First-principles data

Q: What does r²SCAN give for intermetallic TmMn₆Sn₆ (P6/mmm)?
A: The density is 8.09 g/cm³, the energy above the lowest-energy combination of other phases is 0 meV per atom and the density of states at the Fermi level is 0.51 per eV per atom.